DFT results

## Ag10In3SnSb2 (Pm, No. 6), neutral O_i, pure-element reservoirs, 32-atom supercell
r²SCAN+D3(BJ)-ATM results
remark: doubtful: it includes the strain energy of another functional's geometry
formation enthalpy: -1.19 eV

## Hf2Ti4In2C (I4/mmm), neutral Ti-on-Hf antisite, 36-atom cell, from the pure elements
r²SCAN+SOC results
remark: doubtful: it includes the strain energy of another functional's geometry
formation enthalpy: 0.01 eV